Calculated properties

| Formula | Case | Functional | Remark | Result |
|---|---|---|---|---|
| amorphous oxide of In and Ga in the atomic ratio 1:2 | O atom (bonded to 4 In; 2.97 Å from the defect) at interstitial H (charge -1; as a hydroxyl; nearest metals In at 2.5 Å, In at 2.5 Å, Ga at 2.5 Å, Ga at 2.6 Å and In at 2.6 Å) | LAK on r2SCAN geometries | such values missed their lab check; a learned potential made the glass; metals trap two of the electrons, and in HSE06 such forms are almost never as stable as charge +1 | quadrupole coupling C_Q of ¹⁷O -2.86 MHz |
| amorphous phase of In-Ga-Zn-O with 2:3:1 cation stoichiometry | O atom (bonded to 2 In and 2 Ga at 1.92 to 2.26 Å), pristine, quenched model 7 | LAK on r2SCAN geometries | such values missed their lab check; a learned potential made the glass | quadrupole coupling C_Q of ¹⁷O -1.18 MHz |
| amorphous oxide of Ga and Zn in the atomic ratio 1:1 | O atom (bonded to 2 Ga and 1 Zn at 1.83 to 1.98 Å) (the lower in coupling of 2 such), pristine, quenched model 6 | LAK on r2SCAN geometries | such values missed their lab check; a learned potential made the glass | quadrupole coupling C_Q of ¹⁷O 4.45 MHz |
| amorphous oxide of In and Ga in the atomic ratio 1:5 | O atom (bonded to 1 In and 2 Ga; 3.47 Å from the defect) at an O vacancy holding one H (charge -1; as H on metal; the missing O was bonded to 4 Ga; nearest metals Ga at 1.4 Å, Ga at 1.8 Å, Ga at 2.3 Å, Ga at 2.5 Å and Ga at 3.3 Å) | r2SCAN | such values missed their lab check; a learned potential made the glass; it may ionize in a larger cell; metals trap two of the electrons, and in HSE06 such forms are almost never as stable as charge +1 | quadrupole coupling C_Q of ¹⁷O 6.02 MHz; field-gradient asymmetry η 0.55 |
| amorphous phase of In-Ga-Zn-O with 1:4:1 cation stoichiometry | O atom (bonded to 1 In, 2 Ga and 1 Zn at 1.94 to 2.12 Å), pristine, quenched model 8 | LAK on r2SCAN geometries | such values missed their lab check; a learned potential made the glass; the sign means little, as η is near 1 | quadrupole coupling C_Q of ¹⁷O 3.67 MHz |